r²SCAN+rVV10 predicts that ThNBr (space group P4/nmm) (at a temperature of 600 K) has a median speed of the phonons responsible for heat conduction along the hardest heat-flow direction of 1.1 km/s and a τ$_{median}$ of heat carriers along the axis of smallest κ of 5.3 ps.